Computed values

CsSi(P$_2$O$_7$)F [P2$_1$], substitutional As impurity at the Si site by r²SCAN with HSE06 band edges (remark: further charges may be stable) => unpaired electrons (charge +1) 0.00, unpaired electrons (charge 0) 1, unpaired electrons (charge -1) 0.00